Simulation summary

When In2AlP3 in P3m1 (+2% biaxial strain in the (11-20) plane) is calculated with DFT-PBE, the lattice strain perpendicular to the (11-20) planes is -1.185 %.